4H-SiC in P63mc, P on C's site next to interstitial C, on the hexagonal site of C, net spin 0 μB at charge +1 and 1 μB at charge 0 by r²SCAN + one-dimensional multiphonon theory with HSE06 coupling (remark: may be a broken-symmetry spin state; it has rearranged away from the named sites; the carrier moves to other atoms on the way, and a lower barrier may exist; such values missed their lab check badly, and real capture can be far faster) -> σp (direct multiphonon, 300 K, q = 0) 1.3e-18 cm²
diamond cubic Si in #227, substitutional bismuth impurity adjacent to a substitutional platinum impurity, total magnetization (μB): 1 for q = 0, 0 for q = -1, metastable minimum for q = -1 by DD-r²SCAN + one-dimensional multiphonon theory with HSE06 coupling (remark: the spin is unsure; from an extrapolated curve; other routes probably dominate; such values missed their lab check badly, and real capture can be far faster) -> electron capture cross section by direct multiphonon emission at 300 K for the defect in charge state 0 3.9e-17 cm²
zinc blende Si0.5Ge0.5, antimony-on-silicon substitution adjacent to a silicon vacancy, chemically ordered alloy, total spin moment of 0 μ_B in the +1 charge state and 1 μ_B in the 0 charge state by HISS + one-dimensional multiphonon theory with HSE06 coupling (remark: the same atoms are lower as another defect; a lower electronic state was found; the spin is unsure; from an extrapolated curve; such values missed their lab check badly, and real capture can be far faster) -> σp (direct multiphonon, 300 K, q = 0) 1.9e-16 cm²
α-Al2O3 in #167, copper-on-aluminum substitution, M_tot = 1 μ_B at q = +1, M_tot = 2 μ_B at q = 0 by r²SCAN + one-dimensional multiphonon theory with HSE06 coupling (remark: from an extrapolated curve; other routes probably dominate; such values missed their lab check badly, and real capture can be far faster) -> σp (direct multiphonon, 300 K, q = 0) 2.5e-20 cm²
rutile GeO2 in #136, vanadium-on-germanium substitution, M_tot = 0 μ_B at q = +1, M_tot = 1 μ_B at q = 0 by HSE06 + one-dimensional multiphonon theory (remark: other routes probably dominate; such values missed their lab check badly, and real capture can be far faster) -> electron capture cross section by direct multiphonon emission at 300 K for the defect in charge state +1 4e-23 cm², electron capture cross section by direct multiphonon emission at 150 K for the defect in charge state +1 7.1e-24 cm², electron capture cross section by direct multiphonon emission at 450 K for the defect in charge state +1 3.3e-22 cm², Cn (300 K, direct multiphonon capture, defect charge q = +1 before capture) 9e-16 cm³/s, Eσ for electron capture near 300 K, initial charge state q = +1 0.11 eV, σp (direct multiphonon, 300 K, q = 0) 3.4e-20 cm²
ZnGaInO4 in #10, nitrogen-on-oxygen substitution adjacent to a tin-on-gallium substitution, cation-ordered structure, O site coordinated by 2 Ga + 2 Zn (mean distance 2.03 Å), total magnetic moment 1 μB for q = +3 and 0 μB for q = +2 by HISS + one-dimensional multiphonon theory with HSE06 coupling (remark: one charge is never the lowest (negative U); the pair isn't bound at some charges; the repulsion is overstated; such values missed their lab check badly, and real capture can be far faster) -> σp (direct multiphonon, 300 K, q = +2) 6.9e-21 cm²
zinc blende CdTe, lead-on-cadmium substitution, M_tot = 0 μ_B at q = +2, M_tot = 1 μ_B at q = +1 by HISS + one-dimensional multiphonon theory with HSE06 coupling (remark: other routes probably dominate; such values missed their lab check badly, and real capture can be far faster) -> σp (direct multiphonon, 300 K, q = +1) 3.3e-20 cm²
HfZrO4 in Pc, Mg on Hf's site next to interstitial H, net spin 1 μB at charge -2 and 0 μB at charge -3 by HISS + one-dimensional multiphonon theory with HSE06 coupling (remark: one charge is never the lowest (negative U); the pair isn't bound at some charges; one vibration describes it poorly; from an extrapolated curve; such values missed their lab check badly, and real capture can be far faster) -> electron capture cross section by direct multiphonon emission at 300 K for the defect in charge state -2 1.8e-23 cm²